YPd5Sn (space group P4/mmm), Sc substituting for Y, 12.5% Sc by GGA-PBEsol => density of states within about 0.4 eV of the Fermi energy 0.224 states/eV per atom
Ba5Au2O8 (space group I4/mmm) by HSE => calculated widest band gap in the vicinity of the Fermi level 2.849 eV, calculated ε(lowest unoccupied) − ε(highest occupied) 2.849 eV
Ca3W2N6, (101) film, about 8 Å thick (on the ordered crystal's own axes), with P for the outermost N by optB88-vdW => ionisation energy 5.3 eV
CoSb2O3Br2 (space group P-1), nanosheet, 2-layer slab by HISS (remark: not the ground state) => calculated energy band gap 3.9 eV
CdMgSSe (space group P3m1), arsenic substituting for sulfur (site 3 of 3), 1 of 9 replaced by HSE => cell parameter a 4.226 angstrom, length of lattice vector c 20.32 angstrom, average distance from the impurity site to the 4 nearest atoms 2.662 angstrom, volumetric strain based on volume per atom 1.124 %
Co2Pt intermetallic (space group Pnma), (100) slab, 7.7 Å thick film by r²SCAN => magnetic moment per atom 1.5 μB/atom
CoNi2Cu (space group R-3m), (11-20) surface, 7.4 Å film by r2SCAN+rVV10 => density of states within about 0.2 eV of the Fermi energy 0.784 states/eV per atom, near-E_F spin polarization -59.86 %, largest atomic spin magnetic moment 2.117 Bohr magnetons
Ga4SiO8(001) (space group C2/m), 7.5 Å thick film by HSE => calculated minimum direct band gap 2.756 eV
VMo6 intermetallic (space group R-3m), (0001) slab, 6.3 Å thick film by GGA-PBEsol => WF 4.0 eV
bismuth aluminum telluride (BiAlTe3) (space group P2_1/m) by GGA-PBEsol => minimum optical phonon frequency ω_min at the Γ point (imaginary modes negative) 22.12 cm⁻¹
CuLiMgSiSTe3 (space group P1) by r²SCAN => Debye temperature from elastic constants 238.6 K
GaAlNiIr2Zr3Mg (space group Pm) by DFT-LDA (remark: doubtful: it includes the strain energy of another functional's geometry) => alloy formation enthalpy from the Amm2 parent compounds MgZr3Ir2NiAl2 and MgZr3Ir2NiGa2 -0.724 meV/atom
Nb2TaSi4Ge2 (space group P1) by GGA-PBEsol => cell volume per atom 15 Å³ per atom
SnHgAg2S2Te2 (space group C2), thallium substituting for mercury, 1 of 4 replaced by r2SCAN0 (remark: doubtful) => total magnetic moment per cell 0.500 Bohr magnetons, largest atomic spin magnetic moment 0.108 Bohr magnetons
zirconium iridium phosphide (Zr2IrP) (space group P2_1/m) by DFT-LDA => density of states within about 0.2 eV of the Fermi energy 0.730 states/eV per atom
MgRh2Bi4 (space group R-3m), Ag substituting for Mg, 1 in 4 by rev-vdW-DF2 => density of states within about 0.4 eV of the Fermi energy 0.569 states/eV per atom